Simulation summary

Ta in place of one Ru atom 0.7 Å below the Ru(10-10) surface
functional: rev-vdW-DF2
remark: this method missed its lab check on pure metals
substitution energy (Ta taken from solid Ta, Ru returned to solid Ru): -1.20 eV
segregation energy (from the like site 4.6 Å deep, negative if this site is favored): -0.45 eV

Ir(100) slab with a single Hf-for-Ir substitution at 3.8 Å depth
functional: rev-vdW-DF2
remark: this method missed its lab check on pure metals; the real surface reconstructs, unlike this one
substitution energy (Hf taken from solid Hf, Ir returned to solid Ir): -2.24 eV

F in place of one Si atom 5.4 Å below the Si-terminated C49-TiSi2(021) surface, axes a < c < b
functional: rev-vdW-DF2
remark: this method missed its lab check on pure metals; the real surface would probably be partly covered by its own adatoms
substitution energy (F taken from gaseous HF minus ½ H2, Si returned to solid Si): 1.67 eV

substitutional Pt atom in the topmost atomic layer of the stepped Rh(211) surface
functional: RPBE on rescaled rev-vdW-DF2 geometries
remark: the same calculation in rev-vdW-DF2 missed its lab check on pure metals
substitution energy (Pt taken from solid Pt, Rh returned to solid Rh): -0.46 eV
segregation energy (from the like site 4.5 Å deep, negative if this site is favored): -0.39 eV

Sn_Ti in γ-TiAl(110) (Al termination, site depth 1.3 Å), indices of the four-atom cell
functional: BEEF-vdW on rescaled rev-vdW-DF2 geometries
remark: the same calculation in rev-vdW-DF2 missed its lab check on pure metals
substitution energy (Sn taken from solid α-Sn, Ti returned to solid Ti): 0.16 eV
segregation energy (from the like site 4.2 Å deep, negative if this site is favored): -0.86 eV

single In_Al defect 5.8 Å beneath the Al-terminated RuAl(100) surface
functional: BEEF-vdW on rescaled rev-vdW-DF2 geometries
remark: the same calculation in rev-vdW-DF2 missed its lab check on pure metals
substitution energy (In taken from gaseous InH3 minus 3/2 H2, Al returned to solid Al): 0.14 eV

P in place of one Ti atom 3.1 Å below the Si/Ti-terminated TiSi(210) surface, axes b < c < a, P relaxes off the site
functional: RPBE on rescaled rev-vdW-DF2 geometries
remark: the same calculation in rev-vdW-DF2 missed its lab check on pure metals; metastable, as a structure with a displaced host atom lies lower
substitution energy (P taken from gaseous PH3 minus 3/2 H2, Ti returned to solid Ti): 3.01 eV
segregation energy (from the like site 5.1 Å deep, negative if this site is favored): -0.58 eV

one iodine atom incorporated on the cobalt sublattice of CoSi at 0.1 Å below the Co/Si-terminated (100) face, I relaxes off the site
functional: BEEF-vdW on rescaled rev-vdW-DF2 geometries
remark: the same calculation in rev-vdW-DF2 missed its lab check on pure metals; the clean slab may be magnetic; metastable, as the impurity lies lower away from the site
substitution energy (I taken from gaseous HI minus ½ H2, Co returned to ferromagnetic solid Co): -0.13 eV